{"compound": "Al2Ta3Sc3N2", "space_group": "#38", "method": "DFT-PBEsol", "formation enthalpy [eV/atom]": -0.86}
{"compound": "SnHfSrBaO6", "space_group": "#10", "method": "DFT-PBEsol", "formation enthalpy [eV/atom]": -2.86}
{"compound": "ZnCdBr4", "space_group": "#12", "method": "PBE+D3", "remark": "doubtful: it includes the strain energy of another functional's geometry", "formation enthalpy [eV/atom]": -1.06}
{"compound": "Nb2ZrHfO8", "space_group": "#121", "method": "DFT (LDA)", "remark": "doubtful: it includes the strain energy of another functional's geometry", "formation enthalpy [eV/atom]": -3.30}
{"compound": "Ga6InAlAs8", "space_group": "#6", "method": "r2SCAN+D3(BJ)", "remark": "doubtful: it includes the strain energy of another functional's geometry", "formation enthalpy [eV/atom]": -0.43}
{"compound": "Si7C4Ge3", "space_group": "#44", "method": "DFT-PBEsol", "formation enthalpy [eV/atom]": 0.13}
{"compound": "TiSiC2", "space_group": "#160", "method": "DFT (LDA)", "remark": "doubtful: it includes the strain energy of another functional's geometry", "formation enthalpy [eV/atom]": -0.09}
{"compound": "Na3HF2", "space_group": "#12", "method": "DFT-PBE", "formation enthalpy [eV/atom]": -1.88}
{"compound": "Mo3Se4S2", "system": "sheet", "method": "r2SCAN+rVV10", "remark": "doubtful: it includes the strain energy of another functional's geometry", "formation enthalpy [eV/atom]": -0.78}
{"compound": "Zr2SrBaO6", "space_group": "#38", "method": "DFT-PBE", "formation enthalpy [eV/atom]": -3.28}
{"compound": "TiNb4AlC2", "space_group": "P-6m2", "method": "PET-OMAD-S (machine-learned potential)", "formation enthalpy [eV/atom]": -0.47}
{"compound": "In5AlP3As3", "space_group": "#8", "method": "DFT-r2SCAN", "formation enthalpy [eV/atom]": -0.41}
{"compound": "SnTiPbBaO6", "space_group": "#216", "method": "DFT (LDA)", "formation enthalpy [eV/atom]": -2.76}
{"compound": "LiAu3", "space_group": "#221", "method": "PET-OMAD-S (machine-learned potential)", "formation enthalpy [eV/atom]": -0.36}
{"compound": "Ta3SbO8F4", "space_group": "#69", "method": "DFT-PBEsol", "formation enthalpy [eV/atom]": -2.55}
{"compound": "BiTaS4", "space_group": "Cm", "system": "sheet, 1 layer", "method": "PET-MAD-S 1.6 (machine-learned potential)", "remark": "doubtful: it includes the strain energy of another functional's geometry", "formation enthalpy [eV/atom]": -0.61}